Calculated properties

compound; symmetry; method; result
CaFe12B6; R-3m; r2SCAN; "Fe–B nearest-neighbor distance 2.06 Å; Ca–B nearest-neighbor distance 3.05 Å"
ScRhCuGa; F-43m, #216; r2SCAN; "Rh–Ga nearest-neighbor distance 2.68 Å; Sc–Cu nearest-neighbor distance 2.68 Å; Sc–Rh nearest-neighbor distance 2.68 Å"
ZrPd2Si2; Cmc21; r2SCAN; "Pd–Si nearest-neighbor distance 2.31 Å; Zr–Si nearest-neighbor distance 2.83 Å"
Rb2KUF6; P21/c; r2SCAN+U; "U–F nearest-neighbor distance 2.32 Å; K–F nearest-neighbor distance 2.60 Å; Rb–F nearest-neighbor distance 2.79 Å"
DyPdPb; P-62m; r2SCAN; "Pd–Pb nearest-neighbor distance 2.84 Å; Dy–Pd nearest-neighbor distance 3.06 Å"
Tb4Si3S12; P21/c; r2SCAN; "Si–S nearest-neighbor distance 2.07 Å; Tb–S nearest-neighbor distance 2.71 Å"
Mg15Hf; P-6m2, #187; r2SCAN; "Mg–Hf nearest-neighbor distance 3.10 Å; shortest Mg–Mg distance 3.12 Å"
Bi6PuO12; P-1, #2; r2SCAN+U; "Pu–O nearest-neighbor distance 1.87 Å; Bi–O nearest-neighbor distance 2.11 Å"
Y8Si3AsTe4; R-3m; r2SCAN+rVV10; "Y–Si nearest-neighbor distance 2.87 Å; Y–As nearest-neighbor distance 2.90 Å; Y–Te nearest-neighbor distance 3.12 Å"
HfTiZn17; R3m, #160; r2SCAN; "shortest Zn–Zn distance 2.44 Å; Ti–Zn nearest-neighbor distance 2.89 Å; Hf–Zn nearest-neighbor distance 2.97 Å"
BaYCuSe3; Cmcm, #63; r2SCAN+rVV10; "Cu–Se nearest-neighbor distance 2.45 Å; Y–Se nearest-neighbor distance 2.81 Å; Ba–Se nearest-neighbor distance 3.23 Å"
Zr6FeGa2; P-62m; r2SCAN; "Zr–Fe nearest-neighbor distance 2.58 Å; Zr–Ga nearest-neighbor distance 2.92 Å"
HfZnGe2; P4/nmm, #129; r2SCAN; "Zn–Ge nearest-neighbor distance 2.62 Å; shortest Ge–Ge distance 2.68 Å; Hf–Ge nearest-neighbor distance 2.78 Å"
Rb2NpI4Cl2; C2/m, #12; r2SCAN+rVV10; "Np–Cl nearest-neighbor distance 2.57 Å; Np–I nearest-neighbor distance 3.00 Å; Rb–Cl nearest-neighbor distance 3.36 Å"
Zr5Al3N; P63/mcm, #193; r2SCAN; "Zr–N nearest-neighbor distance 2.31 Å; shortest Zr–Zr distance 2.82 Å; Zr–Al nearest-neighbor distance 2.88 Å"
Ca2SnBi6; C2/m; r2SCAN+rVV10; "shortest Bi–Bi distance 3.01 Å; Sn–Bi nearest-neighbor distance 3.30 Å; Ca–Bi nearest-neighbor distance 3.34 Å"